DFT results

monoclinic NiSnNb2O8 (space group No. 12) / PBE (remark: doubtful) / electron effective mass m* 5.60 m0
hexagonal Bi2InGaO6 (space group No. 187) / SCAN / electron effective mass m* 0.39 m0